{"formula": "c-Si", "case": "Sn_Si-Ni_i associate, charge +1, spin 1/2, about Cs symmetry", "xc": "HSE06", "remark": "sensitive to the k-mesh", "summed spin population Σρ(Ni) [electrons]": 0.44, "summed spin population Σρ(Si) [electrons]": 0.45, "summed spin population Σρ(Sn) [electrons]": 0.11}